First-principles data

| formula | symmetry | functional | K0 [GPa] |
|---|---|---|---|
| Ba₄TiFeTa₂O₁₂ | I4/mmm | SevenNet-0 (machine-learned potential) | 134 |
| Ta2NbWMo2 | Cmm2 | PET-OMat-S (machine-learned potential) | 223 |
| Hg₂Al₃InSe₈ | C2 | PET-OMAD-S (machine-learned potential) | 33 |
| CoCuAl₂ | Pmn2₁ | PET-OMat-S (machine-learned potential) | 138 |
| ordered Ta₀.₅Nb₀.₅P | Pc | PET-MAD-S 1.6+D3(BJ) (machine-learned potential) | 173 |
| Bi₂Sb₂TeSe₅ | Pm | PET-OMAD-S+D3(BJ) (machine-learned potential) | 47 |
| In3TeSeS | Cm | PET-MAD-S 1.6+D3(BJ) (machine-learned potential) | 25 |
| Pt₄Bi₃Sb₅ | R3 | PET-OMat-S (machine-learned potential) | 92 |